Simulation summary

compound	case	functional	remark	nuclear quadrupole coupling constant C_Q of ⁷¹Ga [MHz]	asymmetry parameter of the nuclear quadrupole interaction
low-density non-crystalline InGaZnO4 (mass density 4.75 g/cm³)	Ga atom (neighbours O at 1.82, 1.85, 1.88 and 1.96 Å; nearest metal In at 2.94 Å; 2.52 Å from the defect) at interstitial H (charge +1; as a hydroxyl; nearest metals Zn at 2.4 Å, Ga at 2.5 Å, Ga at 2.6 Å, In at 2.8 Å and In at 3.0 Å)	r²SCAN	such values missed their lab check; a learned potential made the glass; includes a lasting rearrangement of the glass	21.6	0.57